According to TM, monoclinic Ca₃In₆BiSb₂ [C2/m, No. 12] has a DOS near EF (about ±0.4 eV) of 0.420 states/eV per atom. According to r²SCAN-L, cubic OsPdSb [F4̄3m, No. 216] has a computed band gap Eg of 0.00 eV. According to DFT (PBEsol), Pt2Mo-type MoNi₂ (biaxial ε∥ = -1.5%, (001) plane) (remark: without LO-TO splitting) has a highest-frequency Γ mode without LO–TO splitting of 274 cm⁻¹. According to DFT-LDA, rhombohedral CsNa₂ScCl₆ [R3, No. 146] has a hole effective mass (harmonic mean over directions) of 2.460 m₀. At the HSE06 hybrid DFT level, tetragonal Pt₂NiPdSi₂ [P4̄m2, No. 115] shows a mean atomic volume of 13.5 Å³/atom. According to RPA@r²SCAN, trigonal Ti₂N₂Se [P3̄m1, No. 164] has a ΔHf of -1.31 eV atom⁻¹. According to OFR2, cubic TiS₂ [Fd3̄m, No. 227] (-2.25% (110) biaxial strain, out-of-plane dimension fixed) has an E_strain of 9.546 meV atom⁻¹ and an average of the two in-plane principal stresses (tension taken as positive) of -3.335 GPa. According to optB88-vdW, Ti4GeC2Sb [P-6m2] has a ΔHf of -0.80 eV atom⁻¹. At the r²SCAN+rVV10 level, orthorhombic BP [Fmm2, No. 42] shows a unit cell dimension a of 3.205 Å, a unit-cell parameter b of 7.559 Å, a unit-cell edge length c of 5.540 Å, a D_calc of 2.068 g/cc, a mean nearest-neighbour distance of 1.848 Å and an avg. distance from P to its 3 NNs of 1.849 Å. In experiments on BP (sphalerite, F-43m), the density is 2.97 g/cm³ (theoretical (X-ray) density). According to PET-OMat-S (machine-learned potential), CdHgZn2Se4 [P3m1] (at 4 GPa) has a mean atomic volume of 25.1 Å³/atom. At the DFT (PBEsol) level, tetragonal TaNbW₃ [I4mm, No. 107] shows a bulk modulus B of 270 GPa. According to DFT (PBEsol), rhombohedral CsCP [R3m, No. 160] has a CBM effective mass of 1.34 m₀.